Task: estimate the DFT-r2SCAN result for nitrogen substituting for oxygen in beta-Ga₂O₃ in No. 12 (O site with 4 Ga ligands, mean bond length 2.01 Å, net spin moment 1 μB when the charge is 0 and 0 μB when it is -1, metastable geometry at charge 0).
Answer: configuration-coordinate difference ΔQ between the q = 0 and q = -1 equilibrium geometries 2.77 amu^½ Å and maximum displacement of any atom between the q = 0 and q = -1 geometries 0.20 Å

Task: estimate the DFT-r2SCAN result for osmium substituting for hafnium in monoclinic HfO₂ (μ_tot(q = -1) = 1 μB, μ_tot(q = -2) = 0 μB).
Answer: configuration-coordinate difference ΔQ between the q = -1 and q = -2 equilibrium geometries 4.31 amu^½ Å and maximum displacement of any atom between the q = -1 and q = -2 geometries 0.21 Å

Task: estimate the DFT-r2SCAN result for tantalum substituting for silicon in 4H-SiC (Si_k site, net magnetic moment 0 μB when the charge is +1 and 1 μB when it is 0).
Answer: configuration-coordinate difference ΔQ between the q = +1 and q = 0 equilibrium geometries 1.60 amu^½ Å and maximum displacement of any atom between the q = +1 and q = 0 geometries 0.11 Å

Task: estimate the DFT-HSE06 result for near-interfacial O_i defect in an a-HfO₂/a-InGaZn₄O₇ stack (defect 7.1 Å deep in amorphous InGaZn₄O₇ from interface 1, attached to 1 In, 1 O and 1 Zn when its charge is 0, to 1 Ga, 1 In and 1 Zn when it is -2) (remark: one site in one model; the glass itself may hold the carrier; the defect moves or rebonds away from this site; not converged with the cell's size; this method missed its lab check; includes rebonding).
Answer: configuration-coordinate difference ΔQ between the 0 and -2 charge states 16.1 amu^½ Å

Task: estimate the HISS result for zinc substituting for silicon in alpha-quartz SiO₂ in No. 154 (N↑ − N↓ equivalent to 1 μB at q = +1 and 0 μB at q = 0, higher-lying local minimum at q = +1) (remark: it has rearranged away from the named sites; the same atoms are lower as another defect).
Answer: configuration-coordinate difference ΔQ between the q = +1 and q = 0 equilibrium geometries 9.09 amu^½ Å and maximum displacement of any atom between the q = +1 and q = 0 geometries 0.98 Å

Task: estimate the DFT-HSE06 result for V_O near the interfaces of a ZrO₂/SiO₂ bilayer on Si(001) (in amorphous SiO₂, 2.2 Å from interface 1 with the upper Si(001) face, site coordinated by 2 Si) (remark: one site in one model; one charge is only metastable; not converged with the cell's size; this method missed its lab check; includes rebonding).
Answer: configuration-coordinate difference ΔQ between the +2 and 0 charge states 9.3 amu^½ Å

Q: What does HISS give for the silver–hydrogen complex (Ag_Si–Hᵢ) in diamond cubic Si in No. 227 (μ_tot(q = +1) = 1 μB, μ_tot(q = 0) = 2 μB) (remark: the spin is unsure)?
A: The configuration-coordinate difference ΔQ between the q = +1 and q = 0 equilibrium geometries is 2.18 amu^½ Å and the maximum displacement of any atom between the q = +1 and q = 0 geometries is 0.16 Å.

Task: estimate the DFT-r2SCAN result for Se on O's site in α-Al2O3 in R-3c (net spin 1 μB at charge +3 and 0 μB at charge +2, in a metastable form at charge +3 and +2) (remark: one charge is never the lowest (negative U)).
Answer: configuration-coordinate difference ΔQ between the q = +3 and q = +2 equilibrium geometries 8.56 amu^½ Å and maximum displacement of any atom between the q = +3 and q = +2 geometries 0.96 Å

Task: estimate the DD-r2SCAN result for Ga on Ge's site next to a vacancy of Ge in diamond-cubic Ge in Fd-3m (net spin 1 μB at charge -2 and 0 μB at charge -3) (remark: depends on the cell's size).
Answer: configuration-coordinate difference ΔQ between the q = -2 and q = -3 equilibrium geometries 1.93 amu^½ Å and maximum displacement of any atom between the q = -2 and q = -3 geometries 0.09 Å

Task: estimate the DFT-HSE06 result for nitrogen vacancy near the interface of (0001)-oriented GaN with Al₂O₃ (interface 1: Ga-polar GaN(0001) against Al₂O₃, site 1.5 Å into GaN with 4 Ga neighbours) (remark: one site in one model; one charge is only metastable; not converged with the cell's size; this method missed its lab check; includes rebonding).
Answer: configuration-coordinate difference ΔQ between the -1 and -3 charge states 10.9 amu^½ Å

Q: What does DFT-r2SCAN give for the vacancy–hydrogen complex (V_Ga–Hᵢ) in wurtzite GaN in No. 186 (μ_tot(q = -1) = 1 μB, μ_tot(q = -2) = 0 μB)?
A: The configuration-coordinate difference ΔQ between the q = -1 and q = -2 equilibrium geometries is 1.46 amu^½ Å and the maximum displacement of any atom between the q = -1 and q = -2 geometries is 0.10 Å.

Task: estimate the HISS result for the silicon–vacancy complex (Si_N–V_N) in β-Si₃N₄ in No. 176 (N sites with 3 Si ligands, mean bond length 1.73 Å, and 3 Si ligands, mean bond length 1.74 Å, net spin moment 0 μB when the charge is +2 and 1 μB when it is +1, metastable geometry at charge +2).
Answer: configuration-coordinate difference ΔQ between the q = +2 and q = +1 equilibrium geometries 2.16 amu^½ Å and maximum displacement of any atom between the q = +2 and q = +1 geometries 0.27 Å